Calculated properties

ωB97M(2) with measured sublimation enthalpies and rev-vdW-DF2's formation energy of the solid run on reaction Nb(CH3)3Cl2(g) + 3/2 Si2H6(g) → NbSi2(s) + SiCl2(g) + 3 H2(g) + 3 CH4(g) (remark: the same calculation in ωB97M-V missed its lab check) finished: change in enthalpy on reaction, ΔH, at 298 K = -4.13 eV
HSE06 on r2SCAN geometries run on amorphous InGaZnO₄ (a-InGaZnO₄), O atom (bonded to 3 Zn; to 1 In and 3 Zn without the defect; 2.10 Å from the defect) at interstitial H (charge +1; as a hydroxyl; nearest metals Zn at 2.4 Å, In at 2.7 Å, In at 2.9 Å, Zn at 2.9 Å and In at 2.9 Å) (remark: such values missed their lab check; a learned potential made the glass; includes a lasting rearrangement of the glass) finished: ¹⁷O NMR quadrupolar coupling parameter C_Q = 2.74 MHz
scalar-relativistic ωB97M-V run on isolated neutral S–Ru atom pair, lowest state found, referenced to the free atoms (remark: not checked against measurements) finished: interatomic potential at 0.25 Å = 7637.5 eV, interatomic potential at 0.3 Å = 5038.3 eV, interatomic potential at 0.35 Å = 3509.8 eV, interatomic potential at 0.4 Å = 2467.8 eV, interatomic potential at 0.45 Å = 1759.1 eV, interatomic potential at 0.5 Å = 1289.2 eV
r2SCAN-D4/SMD//B3LYP-D4 with no outer waters run on conversion of singlet octahedral [CdF(H₂O)₅]⁺ to singlet trigonal bipyramidal [CdF(H₂O)₄]⁺ in aqueous solution, equation balanced using liquid H2O (remark: not checked against measurements) finished: ΔG° at 25 °C = 9.3 kJ mol⁻¹
r2SCAN+rVV10 run on SiH3(NMe2) adsorbed on aminated monoclinic HfO2(001), with 3.8 bridging NH2 and 3.8 bridging OH per nm², non-dissociative adsorption, θ = 0.95 nm⁻² (remark: the surface is metastable, as it has a lower form) finished: adsorption-induced deformation energy of the surface = 0.05 eV, adsorbate contribution to the deformation energy = 0.02 eV, interaction energy of adsorbate and substrate frozen in their adsorbed geometries = -0.66 eV, dispersion component of the adsorption energy from the nonlocal correlation functional = -0.34 eV
ωB97M-V/C-PCM//B3LYP-D4 run on aqueous oxidation of the Si-H bond of Si(OSiH3)(SiH3)2-H (a cluster model of silicon's native oxide) by H2O2, 3 additional explicit water molecules, 1 M etchant, stepwise oxidation (remark: this method missed its lab check; the change with temperature is unreliable) finished: decadic logarithm of the Eyring–Polanyi rate per bond in s⁻¹ at 80 °C with etchant at 1 mol dm⁻³ = -8.9
r2SCAN+rVV10 run on amorphous SiO₂ surface with an OH density of 4.1 nm⁻², NH3 adsorbed on a full inhibitor layer of (dimethylamino)trimethylsilane (bound by SiMe3(NMe2) + H* → SiC3H9* + C2H7N; 2.8 per nm²), 1.45 nm² surface unit cell (remark: this method missed its lab check on layers' densities and losses; one patch of a glass that a learned potential made; the slab has a lower form) finished: molecular E_ads, negative for exothermic adsorption = -0.37 eV
r2SCAN + T-matrix and Boltzmann transport run on zincblende GeSi, cobalt incorporated on the germanium sublattice (Co(Ge)), ordered model, q = -1, without phonon-carrier scattering (remark: this method missed its lab check on dopants that give free carriers; rough, as its electronic state depends on the k-points; the real, disordered material conducts heat much less well; rough, as its distortion may be an artifact of one k-point) finished: defect concentration nd that lowers κL by 10% at 300 K = 9.9e+17 per cm³, defect concentration nd that lowers κL by 50% at 300 K = 2.2e+19 per cm³